Calculated properties

[r2SCAN+rVV10] a-SiO₂ (4.1 OH/nm²), reaction O-[C6H15Si]* + HfCl4 → O-HfCl3* + [C6H15Si]Cl at a full inhibitor layer of butyl(dimethylamino)dimethylsilane (bound by SiMe2(nBu)(NMe2) + H* → SiC6H15* + C2H7N; 2.1 per nm²), less one molecule per cell,, 1.45 nm² cell (remark: one patch of a glass that a learned potential made; the slab has a lower form): reacting Si-Cl distance at the transition state = 2.53 Å, reacting Hf-O distance at the transition state = 2.24 Å, reacting Si-O distance at the transition state = 2.13 Å, reacting Hf-Cl distance at the transition state = 2.44 Å
[r2SCAN+rVV10] a-TiO₂ (4.1 OH/nm²), reaction O-[C5H13O2Si]* + HfCl4 → O-HfCl3* + [C5H13O2Si]Cl* at a full inhibitor layer of trimethoxy(propyl)silane (bound by Si(nPr)(OMe)3 + H* → SiC5H13O2* + CH4O; 2.0 per nm²), 1.46 nm² cell (remark: one patch of a glass that a learned potential made): reacting Si-Cl distance at the transition state = 2.23 Å, reacting Hf-O distance at the transition state = 2.06 Å, reacting Si-O distance at the transition state = 2.16 Å, reacting Hf-Cl distance at the transition state = 2.57 Å